Task: estimate the PBE result for SrIr2As2 in I4/mmm.
Answer: density 10.07 g/cm^3, E_hull (compound itself excluded from the hull) -18 meV atom⁻¹, atomisation energy per atom 5.04 eV per atom and D(E_F) 0.44 per eV per atom

Task: estimate the r2SCAN+rVV10 result for tin thiohypodiphosphate (Sn2P2S6) in Cc.
Answer: density 3.33 g/cm^3, E_hull (compound itself excluded from the hull) 21 meV atom⁻¹ and atomisation energy per atom 3.66 eV per atom
Measurements on Sn2P2S6 (Pc) find a density of 3.54 g/cm³ (298 K).

Task: estimate the HSE06 result for NaLa2TaO6 in R3.
Answer: computed electronic band gap 5.88 eV

Task: estimate the HSE06 result for BaCaMo2O8 in P2/c.
Answer: magnetic moment per atom 0.00 Bohr magnetons per atom

Task: estimate the PBEsol, Reuss's bound at 300 K result for Li2HfTeO6 in R3.
Answer: PBEsol-calculated K_Reuss at 300 K 125 GPa

Q: What does r2SCAN give for AcCuO3 in Pm-3m?
A: The largest atom-resolved magnetic moment is 0.66 μ_B, the spontaneous magnetization is 0.00 T, the abs((N_↑ − N_↓)/(N_↑ + N_↓)) at E_F is 0.0 % and the magnetic energy difference ΔE = E_other − E_FM (lowest-energy other order) is -43 meV per magnetic atom.

Task: estimate the r2SCAN result for U3Si2B4 in Cmmm.
Answer: magnetic moment per atom 0.00 Bohr magnetons per atom

Q: What does an optimally tuned hybrid (PBE-based, with a spin-orbit correction) give for ordered ReSe1.5S0.5 in P-1?
A: The min. direct gap minus E_g (optimally tuned hybrid DFT) is 0.02 eV.

Q: What does r2SCAN give for Ca2GdAs2 in R-3m?
A: The largest atom-resolved magnetic moment is 7.03 μ_B, the spontaneous magnetization is 0.00 T, the abs((N_↑ − N_↓)/(N_↑ + N_↓)) at E_F is 0.0 % and the magnetic energy difference ΔE = E_other − E_FM (lowest-energy other order) is -27 meV per magnetic atom.

Task: estimate the r2SCAN+rVV10 result for Li3Lu2As3 in R-3m.
Answer: density 6.84 g/cm^3, E_hull (compound itself excluded from the hull) 8 meV atom⁻¹, atomisation energy per atom 4.16 eV per atom and D(E_F) 0.02 per eV per atom

Q: What does r2SCAN give for HfNiBe in Pnma?
A: The density is 10.36 g/cm^3, the E_hull (compound itself excluded from the hull) is 19 meV atom⁻¹, the atomisation energy per atom is 5.35 eV per atom and the D(E_F) is 0.55 per eV per atom.

Task: estimate the r2SCAN result for K2MnI6 in P21/c.
Answer: computed electronic band gap 0.27 eV